## (101)-oriented Sc5Co4Cu surface (P4/mmm), 12.0 Å slab
HSE12s results
remark: doubtful: it includes the strain energy of another functional's geometry
γ_surf: 2.14 J m-2

## (100)-oriented ScCoFeGe2 surface (I-4m2), 3.9 Å slab
LDA results
remark: doubtful: it includes the strain energy of another functional's geometry
γ_surf: 1.91 J m-2

## Ti2VSn (P4/mmm), (110) surface, 4.7 Å film
PBEsol results
γ_surf: 1.67 J m-2

## (110)-oriented YInBi2 surface (P4/mmm), 11.8 Å slab
PBEsol results
γ_surf: 0.52 J m-2

## (11-20)-oriented RbNaHg2Br6 surface (R-3), 10.7 Å slab
vdW-DF2 results
remark: doubtful: it includes the strain energy of another functional's geometry
γ_surf: 0.11 J m-2

## (101)-oriented YMn2Ga4 surface (I4/mmm), 8.0 Å slab
r2SCAN+rVV10 results
γ_surf: 1.21 J m-2

## (100)-oriented Cs2TeCl4Br2 surface (I4/mmm), 3.8 Å slab
HSEsol results
remark: doubtful: it includes the strain energy of another functional's geometry
γ_surf: 0.10 J m-2

## (100)-oriented ErTiSi surface (P4/nmm), 4.0 Å slab
PBEsol results
γ_surf: 1.51 J m-2

## (11-20)-oriented Cd4ZnSTe4 surface (R3m), 8.9 Å slab
WC results
remark: doubtful: it includes the strain energy of another functional's geometry
γ_surf: 0.23 J m-2

## (110)-oriented Ca4ZnAl surface (P4/mmm), 7.8 Å slab
PBEsol results
γ_surf: 0.66 J m-2

## Pd7SnGe2 (I4/mmm), (100) surface, 4.0 Å film
PBEsol results
γ_surf: 1.46 J m-2

## (10-10)-oriented hexagonal PdTe surface, 7.2 Å slab
PBEsol results
γ_surf: 0.52 J m-2

## (10-10)-oriented Rb2NaAs surface (P6_3/mmc), 9.3 Å slab
MACE-MPA-0 (machine-learned potential) results
γ_surf: 0.27 J m-2

## (001)-oriented SrRhAs surface (P2_13), 9.7 Å slab
HISS results
remark: doubtful: it includes the strain energy of another functional's geometry
γ_surf: 1.05 J m-2

## (110)-oriented HfCrFeAl surface (F-43m), 4.3 Å slab
PBEsol results
γ_surf: 2.25 J m-2

## BaMg2AuZn (I4mm), (100) surface, 9.0 Å film
PET-OMat-S (machine-learned potential) results
γ_surf: 0.58 J m-2